With DD-r2SCAN, we obtain for an interstitial hydrogen atom next to a magnesium-for-aluminum substitution (H(i)–Mg(Al)) in corundum (Al2O3) (spin-polarized, total moment 2 μB at charge state +2 and 1 μB at charge state +1) (remark: it has rearranged away from the named sites; one charge is never the lowest (negative U); such values missed their lab check) a free-to-bound emission linewidth at 0 K (electron capture in charge state +2) of 0.79 eV.

With HISS, we obtain for B on C's site next to Mg on Si's site in 4H-SiC [P63mc] (on the hexagonal site of Si and the quasi-cubic site of C, net spin 2 μB at charge +1 and 1 μB at charge 0, in a metastable form at charge +1) (remark: one charge is never the lowest (negative U); such values missed their lab check) a free-to-bound emission linewidth at 0 K (electron capture in charge state +1) of 0.43 eV.

With hybrid DFT (HSE06), we obtain for substitutional platinum next to substitutional carbon (Pt(Si)–C(Si)) in c-Si (spin-polarized, total moment 0 μB at charge state 0 and 1 μB at charge state -1) (remark: such values missed their lab check) an emission FWHM at 0 K for hole capture in charge state -1 of 0.11 eV.

Calculations on an interstitial hydrogen atom next to a missing silicon atom (H(i)–V(Si)) in β-Si3N4 (total spin moment of 0 μB in the +1 charge state and 1 μB in the 0 charge state, with a metastable structure in the 0 charge state) with DFT (r2SCAN) (remark: the same atoms are lower as another defect; the spin is unsure; such values missed their lab check) yield a free-to-bound emission linewidth at 0 K (electron capture in charge state +1) of 0.61 eV.

With DFT (r2SCAN), we obtain for an interstitial hydrogen atom next to substitutional nitrogen (H(i)–N(C)) in diamond (C) (spin-polarized, total moment 1 μB at charge state +1 and 0 μB at charge state 0) (remark: such values missed their lab check) a free-to-bound emission linewidth at 0 K (electron capture in charge state +1) of 0.62 eV.

With HISS, we obtain for O on As's site in zinc-blende AlAs [F-43m] (net spin 0 μB at charge +1 and 1 μB at charge 0) (remark: such values missed their lab check) a free-to-bound emission linewidth at 0 K (electron capture in charge state +1) of 0.14 eV and an emission FWHM at 0 K for hole capture in charge state 0 of 0.29 eV.

With hybrid DFT (HSE06), we obtain for an interstitial nitrogen atom (N(i)) in baddeleyite (ZrO2) (spin-polarized, total moment 1 μB at charge state +2 and 0 μB at charge state +1) (remark: such values missed their lab check) a free-to-bound emission linewidth at 0 K (electron capture in charge state +2) of 0.46 eV.

With DD-r2SCAN, we obtain for a silver-for-hafnium substitution (Ag(Hf)) in HfZrO4 [Pc, #7] (spin-polarized, total moment 1 μB at charge state 0 and 0 μB at charge state -1) (remark: such values missed their lab check) a free-to-bound emission linewidth at 0 K (electron capture in charge state 0) of 0.63 eV.

Calculations on a copper-for-aluminum substitution (Cu(Al)) in rhombohedral LaAlO3 [R-3c, #167] (spin-polarized, total moment 2 μB at charge state 0 and 1 μB at charge state -1) with HISS (remark: such values missed their lab check) yield a free-to-bound emission linewidth at 0 K (electron capture in charge state 0) of 0.59 eV and an emission FWHM at 0 K for hole capture in charge state -1 of 0.55 eV.

With DD-r2SCAN, we obtain for a nickel-for-yttrium substitution (Ni(Y)) in cubic Y2O3 (at the Y site with 6 O neighbors (average distance 2.28 Å), spin moment 1 μB in the 0 charge state and 2 μB in the -1 charge state) (remark: such values missed their lab check) a free-to-bound emission linewidth at 0 K (electron capture in charge state 0) of 0.64 eV.

With hybrid DFT (HSE06), we obtain for a chromium-for-magnesium substitution (Cr(Mg)) in B1 MgO (spin-polarized, total moment 3 μB at charge state +1 and 4 μB at charge state 0) (remark: such values missed their lab check) an emission FWHM at 0 K for hole capture in charge state 0 of 0.77 eV.

Calculations on a cobalt-for-titanium substitution (Co(Ti)) in anatase TiO2 [I4_1/amd, #141] (spin-polarized, total moment 4 μB at charge state -1 and 3 μB at charge state -2) with HISS (remark: such values missed their lab check) yield a free-to-bound emission linewidth at 0 K (electron capture in charge state -1) of 0.59 eV.